* the transition state of the gas-phase oxidative addition Ir(Me-amd)(CO) + NH3 → IrH(Me-amd)(NH2)(CO), singlet path; Me-amd: N,N'-dimethylacetamidinate: ωB97X-D3(BJ) imaginary frequency magnitude 1030 cm^-1, total Hirshfeld charge of the reactant 1 fragment 0.03 e
* the transition state of the gas-phase protolysis Pt(MeCp)(CH3)3 + H2O2 → Pt(MeCp)(CH3)2(OOH) + CH4, singlet path: ωB97X-D3(BJ) imaginary frequency magnitude 1312 cm^-1, total Hirshfeld charge of the reactant 1 fragment 0.20 e